- Pa<sub>2</sub>IrAs in R-3m: r²SCAN shear elastic modulus 32 GPa, Young's modulus 89 GPa
- AgCdAs in Pnma: r²SCAN formation energy from the elements 0.0 eV per atom
- NaAgHfF6 in P-6: HSE calculated band-gap energy 5.5 eV
- Gd(OH)Se in P2<sub>1</sub>/m: r2SCAN+rVV10 average volume per atom 17 Å^3/atom
- LiMgMn<sub>2</sub>S<sub>4</sub> in Pc: r²SCAN magnetization M 1.1 μB per atom
- La2Ni2I in C2/m: r²SCAN magnetization M 0.0 μB per atom
- SbAsO<sub>3</sub> in R3: r2SCAN+rVV10 magnetization M 0.0 μB per atom
- zircon-type calcium chromate: HSE calculated band-gap energy 3.7 eV